According to r²SCAN+rVV10, the Os(0001)–ZrC(001) (rock salt structure) interface has an ideal work of separation (W_sep) of 3.34 J/m^2, an adhesion work (no more than twice the surface energy of the metal) of 3.34 J/m^2, an equilibrium contact angle of 94.7 ° and a metal–substrate distance of 1.54 Å.
According to r²SCAN+rVV10, LaAlO3(110) (Pm-3m) covered by Nb6C5(11-1) (C2/m) (remark: this method failed a lab check: work of separation) has a separation work of 2.14 J/m^2.
At the a dielectric-dependent hybrid + spin-orbit coupling level, the KxAg1−xSbO3 (x = 0.5)/KTaO3 heterojunction, strained to SrTiO3 (001) shows a valence band step from KTaO3 to K0.5Ag0.5SbO3 of 0.696 eV, a theoretical band gap of K0.5Ag0.5SbO3 of 1.16 eV and a theoretical band gap of KTaO3 of 3.85 eV.
According to r²SCAN+rVV10, Ag2SiS3(10-1) (P2_1/c) covered by Sn(101) (I4_1/amd) (remark: this method failed a lab check: work of separation) has a separation work of 0.447 J/m^2.